Computed values

[r²SCAN] CsBiF6 (cesium hexafluorobismuthate) [R-3]: mean refractive index change per unit pressure = 33.85 10⁻³ per GPa, maximum stress-optic coefficient = 9.24 per TPa, maximum acousto-optical figure of merit n⁶p²/(ρv³) for longitudinal sound waves = 28.3 10⁻¹⁵ s³/kg
[HSE06] NaAuSe [Cmcm]: computed minimum direct band gap = 2.89 eV
[r²SCAN, of the electrons alone, at long wavelengths] K2Cu2HfTe4 [C222]: refractive index anisotropy (Δn) = 0.240, optical refractive index = 2.510
[r²SCAN+rVV10, averaged at 300 K] NaMnAs [P4/nmm]: avg. mh* = 0.66 m_0
[perturbation theory (r²SCAN)] ZnBe2S3 [Cmc2_1]: clamped-ion permittivity ε∞ used for AMSET transport calculations = 5.2
[r²SCAN+rVV10, for the best-conducting or the mean polarisation] Mg2Ga2N [P-3m1], wavelength: 376, thickness: 10: first plasmon energy Ep (best-conducting or mean polarisation) = 12.88 eV
[r²SCAN+rVV10] CaMgBiAs [I4/mmm]: magnetization M = 0.0 Bohr magnetons per atom
[DD-r²SCANH with spin-orbit coupling] Ag3PS4 (silver thiophosphate) [Cm]: energy by which the lowest direct gap exceeds the band gap with the DD-r2SCANH functional = 0.22 eV
[a learned potential, Reuss's bound at 300 K, on a structure that the potential relaxed and DFT didn't] Lu3Pd3Sb2As [P-62m]: Reuss-averaged bulk modulus BR at room temperature (ML potential) = 104.6 GPa
[r²SCAN+rVV10] Y2NiSb2 [P-4m2]: ρ = 6.52 g/cm³, cohesion energy = 4.98 eV per atom, Fermi-level density of states = 0.161 per eV per atom
[HSE06] Ca2HfS4 [Cmmm]: computed Eg = 2.6 eV
[HSE06] PO2 [Pnma]: computed Eg = 6.8 eV